Computed values

Task: estimate the DFT-LDA result for Al3Co2Fe7 (space group C2/m, monoclinic) (remark: doubtful: it includes the strain energy of another functional's geometry).
Answer: E_rel (reference: Immm ordering, 67% unlike pairs) -80.50 meV atom⁻¹